* tetragonal Sr₂Mn₂OSe₂F₂ (I4/mmm, #139), at 12 GPa: r²SCAN frequency of the lowest Γ-point optical mode (negative values denote imaginary frequencies) 102.3 cm^-1
* orthorhombic NbAu₅ (Cmmm, #65), -2.4% uniaxial strain along [001]: HSE frequency of the lowest Γ-point optical mode (negative values denote imaginary frequencies) 50.53 cm^-1
* tetragonal RhPt₄Al₅ (P4/mmm, #123): GGA-PBEsol frequency of the lowest Γ-point optical mode (negative values denote imaginary frequencies) 47.00 cm^-1
* orthorhombic In₂Al₂NSb₃ (Amm2, #38): r²SCAN frequency of the lowest Γ-point optical mode (negative values denote imaginary frequencies) -43.12 cm^-1
* rhombohedral Zn₇S₅Te₂ (R3m, #160): PET-MAD-S 1.6 (machine-learned potential) frequency of the lowest Γ-point optical mode (negative values denote imaginary frequencies) 30.27 cm^-1, average lattice thermal conductivity at 300 K 10.99 W/mK, lattice thermal conductivity κ_⊥ (normal to c) at 300 K 12.02 W/mK, lattice contribution to the c-axis thermal conductivity at 300 K 8.936 W/mK, mean κ_lat of the monoisotopic crystal at T = 300 K 11.43 W/mK
* tetragonal RbInF₂Cl₂ (P4/mmm, #123): PET-MAD-S 1.6 (machine-learned potential) frequency of the lowest Γ-point optical mode (negative values denote imaginary frequencies) 53.53 cm^-1
* trigonal Pb₄Cd₂Se₅Te (P3̄m1, #164), +1.5% biaxial strain in the (0001) plane: PET-MAD-S 1.6 (machine-learned potential) frequency of the lowest Γ-point optical mode (negative values denote imaginary frequencies) 21.71 cm^-1
* rhombohedral In₂Ga₂Al₃N₇ (R3m, #160): PET-OMat-S (machine-learned potential) frequency of the lowest Γ-point optical mode (negative values denote imaginary frequencies) 57.08 cm^-1, average lattice thermal conductivity at 300 K 60.62 W/mK, lattice thermal conductivity κ_⊥ (normal to c) at 300 K 75.84 W/mK, lattice contribution to the c-axis thermal conductivity at 300 K 30.18 W/mK, mean κ_lat of the monoisotopic crystal at T = 300 K 63.82 W/mK
* cubic ZnPtAs (F4̄3m, #216): PET-OMat-S (machine-learned potential) frequency of the lowest Γ-point optical mode (negative values denote imaginary frequencies) 130.3 cm^-1
* monoclinic Pb₂Ge₂SeSTe₂ (Pm, #6): r²SCAN (remark: doubtful: the cells may differ in a second way, such as a distortion that only some of them made, so their differences needn't come from the stated change) frequency of the lowest Γ-point optical mode (negative values denote imaginary frequencies) 38.51 cm^-1
* tetragonal Nb₂Se (P4/nmm, #129): rev-vdW-DF2 frequency of the lowest Γ-point optical mode (negative values denote imaginary frequencies) 51.81 cm^-1
* trigonal Zr₂SSeTe₂ (P3m1, #156), -1% uniaxial strain along [11-20]: rVV10 frequency of the lowest Γ-point optical mode (negative values denote imaginary frequencies) 23.81 cm^-1